{"formula": "amorphous SiO2 with 4.1 OH/nm²", "case": "reaction [C4H11O2Si]* + Mo(CO)6 → [C4H11O2Si]Mo(CO)5* + CO at a full inhibitor layer of butyltrihydroxysilane (bound by Si(nBu)(OH)3 + H* → SiC4H11O2* + H2O; 2.8 per nm²), less one molecule per cell,, cell footprint 1.45 nm²", "xc": "r2SCAN+rVV10", "remark": "one patch of a glass that a learned potential made; the slab has a lower form", "Bader net atomic charge of the reacting O at the saddle point [e]": -1.49, "Bader net atomic charge of the reacting Mo at the saddle point [e]": 1.45, "Bader net atomic charge of the reacting C at the saddle point [e]": 1.16}
{"formula": "(0001)-oriented α-Al2O3 with a hydroxylated surface, 15.3 bridge-bonded OH per nm²", "case": "reaction O-H* + O-AlEt2* → (O)2AlEt* + C2H6 (later ligand exchange; following O-H* + AlEt3 → O-AlEt2* + C2H6; the grafted Al is bonded to one O and one OH of the surface), cell cross-section 1.37 nm² parallel to the surface", "xc": "r2SCAN+rVV10", "Bader net atomic charge on the reacting O atom, transition state [e]": -1.57, "Bader net atomic charge on the reacting H atom, transition state [e]": 0.41, "Bader net atomic charge on the reacting Al atom, transition state [e]": 2.50, "Bader net atomic charge on the reacting C atom, transition state [e]": -0.52}